Computed values

Task: estimate the transition-state theory on optB88-vdW//r²SCAN+rVV10 result for the reaction O-H* + RuO4 → O-RuO3(OH)* on hydroxylated m-ZrO2(-111), bridging OH coverage 4.5 nm⁻² (1.33 nm² cell, gas at 10 Pa) (remark: r2SCAN+rVV10 missed its lab check on sticking probabilities; includes a rearrangement of the surface).
Answer: Arrhenius activation energy of the reaction from the adsorbed state (250 °C) 0.89 eV, log10 of the rate constant of the reaction from the adsorbed state in s⁻¹ (250 °C) 4.7 and log10 of the forward rate per site in s⁻¹, ignoring the reverse reaction (250 °C) 2.5

Q: What does transition-state theory on r²SCAN+rVV10 give for the reaction HfCl4 → HfCl3* + Cl* at a full inhibitor layer of butanal (bound by butanal → C4H7O* + ½ H2; 5.6 per nm²) on clean TiN(100) surface (1.78 nm² cell, gas at 10 Pa) (remark: not checked against measurements; an unconfirmed saddle; other bonds change too; with estimated vibrations)?
A: The Arrhenius activation energy of the reaction from the adsorbed state (250 °C) is 0.04 eV, the log10 of the prefactor of the reaction from the adsorbed state in s⁻¹ (250 °C) is 11.6, the log10 of the rate constant of the reaction from the adsorbed state in s⁻¹ (250 °C) is 11.2, the log10 of the reverse rate constant in s⁻¹ (250 °C) is 3.9 and the log10 of the forward rate per site in s⁻¹, ignoring the reverse reaction (250 °C) is 1.6.